First-principles data

* In₂TaVO₈ (Amm2, orthorhombic): DFT-PBEsol electron effective mass 2.62 m_e
* Al₅GaAs₄Sb₂ (P1, triclinic): DFT-PBE electron effective mass 0.08 m_e
* Sc3Al2N5 (C2/m): DFT-PBEsol (remark: doubtful) electron effective mass 0.32 m_e
* MgSn₃PbSe₃Te₂ (Cm, monoclinic): DFT-PBE (remark: doubtful: the gap is so narrow that the bands may be inverted) electron effective mass 0.20 m_e